When Ti substitution for Mo at the (114)[1-10] symmetric tilt GB in C11b-type MoSi₂ (1 solute atom per 0.81 nm²) is calculated with DFT-r2SCAN (remark: not checked against measurements), the solute binding energy at the most stable site relative to a substitutional site in bulk MoSi₂, negative if bound is -0.69 eV. When Ni in place of Si at the MoSi₂(110) (tetragonal) / TiN(111) (Ti-terminated) coincidence interface (substitution at the most open Si site, coverage one solute per 0.71 nm², 4 and 9 surface cells matched, relative rotation 0.1°, TiN strained 0.9% and 0.6%) is calculated with DFT-r2SCAN (remark: not checked against measurements; an idealized interface, with no sites tried inside the TiN), the segregation energy from substitutional solution in the MoSi₂ bulk (negative when the solute is bound) is -0.45 eV.